TlNiCl3 (P63/mmc) was studied in r²SCAN+rVV10, where its density equals 5.34 g/cm³, its energy above competing phases equals -15 meV/atom and its cohesive energy equals 3.42 eV/atom.
SmRh6InB2 (Fm-3m) was studied in r2SCAN meta-GGA, where its density equals 10.44 g/cm³, its energy above competing phases equals 26 meV/atom and its states at Fermi level equals 0.66 per eV per atom.
RbTaF6 (Fm-3m) was studied in r2SCAN meta-GGA, where its density equals 3.00 g/cm³, its energy above competing phases equals 27 meV/atom and its cohesive energy equals 5.21 eV/atom.
Within DFT (PBE), RbLaS2 (R-3m) is found to have a density of 3.84 g/cm³, an energy above competing phases of -147 meV/atom and a cohesive energy of 4.69 eV/atom.
Within r²SCAN+U, MnPa2O6 (Cmcm) is found to have a density of 9.00 g/cm³ and an energy above competing phases of 5 meV/atom.
Within r2SCAN meta-GGA, U3SiN (Pm-3m) is found to have a density of 12.69 g/cm³, an energy above competing phases of 243 meV/atom, a cohesive energy of 5.72 eV/atom and a states at Fermi level of 1.08 per eV per atom.
Within LAK, RbLi2P (Pmmn) is found to have a density of 2.35 g/cm³ and an energy above competing phases of -17 meV/atom.
Within r2SCAN meta-GGA, Be7B2Se10 (C2) is found to have a density of 4.45 g/cm³, an energy above competing phases of 46 meV/atom and a cohesive energy of 4.07 eV/atom.
Within r²SCAN+U, Li4Fe3TiO8 (C2/m) is found to have a density of 4.18 g/cm³ and an energy above competing phases of 44 meV/atom.
Within DFT (PBE), TaRuGe (Ima2) is found to have a density of 12.64 g/cm³, an energy above competing phases of -38 meV/atom, a cohesive energy of 6.57 eV/atom and a states at Fermi level of 0.58 per eV per atom.
Na2GeSe3 (C2/m) was studied in r2SCAN meta-GGA, where its density equals 3.45 g/cm³, its energy above competing phases equals 34 meV/atom and its cohesive energy equals 3.14 eV/atom. In the lab, Na2GeSe3 (monoclinic, second modification) shows a density of 3.72 g/cm³ (X-ray density).
Within r2SCAN meta-GGA, MnP-type RhSi is found to have a density of 7.96 g/cm³, an energy above competing phases of -49 meV/atom, a cohesive energy of 5.90 eV/atom and a states at Fermi level of 0.27 per eV per atom. Experimentally, RhSi (Pnma) has a density of 8.071 g/cm³ (MnP type, X-ray density).